Simulation summary

HISS predicts that a Cu atom occupying a Ru lattice site in SrRuGe3 [I4mm] (sublattice concentration 1/5) has an electronic density of states near the Fermi level (within about 0.4 eV) of 0.361 states/eV per atom.

HISS gives a Sn atom occupying an In lattice site in SrAu2In [R-3m] (sublattice concentration 1/8) an electronic density of states near the Fermi level (within about 0.4 eV) of 0.375 states/eV per atom.

LDA predicts that a Mo atom occupying a Ta lattice site in L12 TaCo3 (sublattice concentration 1/8) has an electronic density of states near the Fermi level (within about 0.4 eV) of 1.087 states/eV per atom.

r²SCAN+SOC predicts that Pb substituting for Sn in YZnSn [P63/mmc] (1 in 12) has an electronic density of states near the Fermi level (within about 0.4 eV) of 0.173 states/eV per atom.

GGA-PBEsol gives Y2IrNi3Ga4 [P-4m2] an electronic density of states near the Fermi level (within about 0.4 eV) of 0.611 states/eV per atom.

GGA-PBEsol predicts that a neutral N-site vacancy (next to 2 V and 4 W) in VW3N4 [Pmm2] (32-atom host supercell) has an electronic density of states near the Fermi level (within about 0.4 eV) of 0.425 states/eV per atom.

r²SCAN gives Ti7WC6N2 [Pm] an electronic density of states near the Fermi level (within about 0.4 eV) of 0.299 states/eV per atom.

r²SCAN+SOC predicts that Pt substituting for Pd (4-fold site) in Y2Pd3AgAl4 [C222] (1 in 9) has an electronic density of states near the Fermi level (within about 0.4 eV) of 0.565 states/eV per atom.

HSEsol predicts that L12 TiIr3 [Pm-3m] has an electronic density of states near the Fermi level (within about 0.4 eV) of 0.528 states/eV per atom.

HSE06 gives TaNb3Mo [P-1] an electronic density of states near the Fermi level (within about 0.4 eV) of 0.883 states/eV per atom.

optB86b-vdW gives Hf4Zr2GaSb2 [Amm2] an electronic density of states near the Fermi level (within about 0.4 eV) of 0.419 states/eV per atom.

BLYP gives a neutral Li vacancy (next to 8 Li) in Li3Tl [Fm-3m] (32-atom cell) an electronic density of states near the Fermi level (within about 0.4 eV) of 0.403 states/eV per atom.

r²SCAN predicts that an In atom occupying a Sn lattice site (site 2 of 4) in SnGe2 [Pmm2] (sublattice concentration 1/8) has an electronic density of states near the Fermi level (within about 0.4 eV) of 0.093 states/eV per atom.

rVV10 predicts that Zr5Si3N [P63/mcm] has an electronic density of states near the Fermi level (within about 0.4 eV) of 0.447 states/eV per atom.

r²SCAN+SOC predicts that an I atom occupying a Te lattice site (site 1 of 2) in In4BiTe3 [I4/mmm] (sublattice concentration 1/12) has an electronic density of states near the Fermi level (within about 0.4 eV) of 0.379 states/eV per atom.

GGA-PBEsol predicts that a neutral Al-site vacancy (9-fold site) in Ca3Al4Sn2 [P31m] (54-atom host supercell) has an electronic density of states near the Fermi level (within about 0.4 eV) of 0.389 states/eV per atom.

BEEF-vdW gives a neutral Ba-site vacancy (14-fold site) in Ba4CaAl5Sn [P-6m2] (33-atom host supercell) an electronic density of states near the Fermi level (within about 0.4 eV) of 0.481 states/eV per atom.

GGA-PBEsol predicts that a Fe atom occupying a Ni lattice site in Co2NiB [C2] (sublattice concentration 1/8) has an electronic density of states near the Fermi level (within about 0.4 eV) of 1.012 states/eV per atom, an electron spin polarization in an energy window around EF of -48.13 %, a total spin moment ms of the cell of 22.24 Bohr magnetons and a largest single-site spin moment (m_max) of 2.133 Bohr magnetons.

HISS predicts that an As atom occupying a Si lattice site in GdMnSi [P4/nmm] (sublattice concentration 1/8) has an electronic density of states near the Fermi level (within about 0.4 eV) of 0.416 states/eV per atom, an electron spin polarization in an energy window around EF of -23.17 %, a total spin moment ms of the cell of 93.2 Bohr magnetons and a largest single-site spin moment (m_max) of 7.384 Bohr magnetons.

GGA-PBEsol predicts that Ag12In3Sn [Fmmm] has an electronic density of states near the Fermi level (within about 0.4 eV) of 0.300 states/eV per atom.

GGA-PBEsol predicts that a neutral Ca-site vacancy in Ca2Ag3Ga4Al [P-4m2] (30-atom host supercell) has an electronic density of states near the Fermi level (within about 0.4 eV) of 0.449 states/eV per atom.

HSE06 predicts that a Lu atom occupying a U lattice site in UV2 [Fd-3m] (sublattice concentration 1/8) has an electronic density of states near the Fermi level (within about 0.4 eV) of 1.105 states/eV per atom.

r²SCAN predicts that a neutral Co-site vacancy (5-fold site) in Y2CuCo3Ge4 [P-4m2] (30-atom host supercell) has an electronic density of states near the Fermi level (within about 0.4 eV) of 0.570 states/eV per atom, an electron spin polarization in an energy window around EF of -6.41 % and a largest single-site spin moment (m_max) of 1.530 Bohr magnetons.

r²SCAN gives Ag substituting for Cu in CuHfP2 [P4/nmm] (1 in 8) an electronic density of states near the Fermi level (within about 0.4 eV) of 0.253 states/eV per atom.

r²SCAN predicts that neutral Zr on the Ta site in ZrTaNb2 [P4/mmm] (32-atom host supercell) has an electronic density of states near the Fermi level (within about 0.4 eV) of 1.399 states/eV per atom.

SCAN predicts that SrCu2Al3 [P6/mmm] (remark: doubtful) has an electronic density of states near the Fermi level (within about 0.4 eV) of 0.325 states/eV per atom.

r²SCAN+rVV10 predicts that a Bi atom occupying a Si lattice site in Ti3Si [Cmcm] (sublattice concentration 1/8) (remark: doubtful: the cells may differ in a second way, such as a distortion that only some of them made, so their differences needn't come from the stated change) has an electronic density of states near the Fermi level (within about 0.4 eV) of 0.941 states/eV per atom.

vdW-DF3-opt1 predicts that Ru3Pt2 [I4/mmm] has an electronic density of states near the Fermi level (within about 0.4 eV) of 1.105 states/eV per atom.

rev-vdW-DF2 predicts that YTaCo4B4 [P4/mmm] has an electronic density of states near the Fermi level (within about 0.4 eV) of 0.526 states/eV per atom.

vdW-DF-cx gives TiRh3 [Pm-3m] an electronic density of states near the Fermi level (within about 0.4 eV) of 0.905 states/eV per atom.

r²SCAN gives NiCu2Zn3 [P-3m1] an electronic density of states near the Fermi level (within about 0.4 eV) of 0.338 states/eV per atom.

rSCAN gives Mg3Sc4Al [P4/mmm] an electronic density of states near the Fermi level (within about 0.4 eV) of 0.841 states/eV per atom.